short-circuited Mo(110)/Hf0.5Zr0.5O2(001)/Mo(110) capacitor with a polar Pca2_1 film, 8 cation planes thick, ordered alloy, bcc Mo strained to fit the film, abrupt single-domain model, polarization counted from cubic fluorite, with Hf in place of all the outermost cations at its top interface, at the bottom electrode
functional: LDA on r2SCAN+rVV10 geometries
remark: the same calculation in r2SCAN+rVV10 missed its lab check; includes any change in the interface's bonding
change in the electron barrier on polarization switching (pointing away from the electrode minus toward it): -0.06 eV

polar Pca2_1 Hf0.5Zr0.5O2(001) slab between the Ti faces of two TiN(111) electrodes shorted together, 8 cation planes thick, ordered alloy, at -1% biaxial strain, rock-salt TiN strained to fit the film, abrupt single-domain model, polarization counted from cubic fluorite
functional: LDA on r2SCAN+rVV10 geometries
remark: the same calculation in r2SCAN+rVV10 missed its lab check; includes any change in the interface's bonding
change in the electron barrier on polarization switching (pointing away from the electrode minus toward it): -0.05 eV